Calculated properties

Q: What does DFT-PBEsol give for orthorhombic scandium indium nitride (Sc5InN6) (Cmmm)?
A: The a is 4.497 Å, the cell parameter along the b axis is 13.51 Å, the unit-cell parameter c is 4.496 Å, the ρ_calc is 5.151 g/cc, the mean nearest-neighbour distance is 2.218 Å and the shortest Sc nearest-neighbour distance is 2.168 Å.

Q: What does DFT-r2SCAN give for monoclinic In3Al5 intermetallic (P2/m) (remark: doubtful: the cells may differ in a second way, such as a distortion that only some of them made, so their differences needn't come from the stated change)?
A: The ρ_calc is 4.978 g/cc, the mean nearest-neighbour distance is 2.915 Å, the a is 5.229 Å, the cell parameter along the b axis is 3.036 Å, the unit-cell parameter c is 10.35 Å and the β (conventional cell) is 103.3 deg.

Task: estimate the DFT-PBEsol result for rhombohedral germanium monosulfide (R3m).
Answer: softest optical mode frequency at q = 0 (negative if unstable) 94.47 cm-1

Task: estimate the DFT-PBEsol result for D019 yttrium trialuminide (P6_3/mmc) (-2.4% biaxial strain parallel to (0001)).
Answer: average volume per atom 18.6 Å3/atom

Q: What does DFT-PBEsol give for hexagonal cesium silver oxide (Cs3AgO) (P6_3/mmc)?
A: The polycrystalline shear modulus in the Voigt-Reuss-Hill approximation is 3.98 GPa, the E_VRH is 10.24 GPa, the C11 is 15.14 GPa, the C12 is 4.40 GPa and the C13 is 1.73 GPa.

Q: What does DFT (LDA) give for rhombohedral MoCoAl10 intermetallic (R-3) ((0001)-plane biaxial strain: +2.4%, cell clamped out of plane)?
A: The DOS near E_F (about ±0.4 eV) is 0.487 states/eV per atom, the E_strain is 11.71 meV per atom and the average in-plane stress (tensile positive) is 5.106 GPa.

Q: What does RPBE give for hexagonal tungsten phosphide (P6_3mc)?
A: The formation energy per atom is 0.15 eV per atom.

Task: estimate the PET-OMAD-S+D3(BJ) (machine-learned potential) result for hexagonal tungsten molybdenum selenide (WMoSe4) (P-6m2) (+2.4% biaxial strain parallel to (0001)).
Answer: average volume per atom 19.4 Å3/atom

Q: What does PBE+D3 give for Li4AsH (I41/a)?
A: The average volume per atom is 14.4 Å3/atom.

Task: estimate the DFT-PBEsol result for monoclinic Ge6Si5Sn (C2) ((010)-plane biaxial strain: +2%, cell clamped out of plane).
Answer: E_strain 9.303 meV per atom and average in-plane stress (tensile positive) 3.197 GPa

Q: What does rev-vdW-DF2 give for Pb6C5Ge (P3m1)?
A: The ρ_calc is 9.107 g/cc, the mean nearest-neighbour distance is 2.350 Å, the a is 3.829 Å, the unit-cell parameter c is 19.76 Å and the Pb-site bond distance averaged over the first neighbor shell is 2.330 Å.

Task: estimate the DFT-PBE result for trigonal FMn7NaO7 (P3m1) (+1.6% axial strain in the [0001] direction) (remark: not the ground state).
Answer: computed band gap 0.00 eV

Task: estimate the GFN1-xTB (tight binding) result for orthorhombic molybdenum tungsten sulfide (Mo3WS8) (Imm2) (remark: doubtful: it relaxed to a cell whose proportions differ from the given one's by over 8%).
Answer: hole eff. mass (directional harmonic avg.) 0.942 m_0, polycrystalline shear modulus in the Voigt-Reuss-Hill approximation 27.93 GPa, E_VRH 71.82 GPa and VRH Poisson's ratio 0.286

Q: What does PET-OMat-S (machine-learned potential) give for orthorhombic hafnium titanium oxide (HfTi3O8) (C222) (-1% biaxial strain parallel to (001))?
A: The E_strain is 1.578 meV per atom and the average in-plane stress (tensile positive) is -2.038 GPa.

Task: estimate the DFT (LDA) result for trigonal tantalum tin telluride (TaSnTe4) (P3m1).
Answer: DOS near E_F (about ±0.2 eV) 0.798 states/eV per atom

Q: What does RPBE give for hexagonal mercury cadmium sulfide (HgCd2S3) (P6_3mc)?
A: The formation energy per atom is -0.64 eV per atom.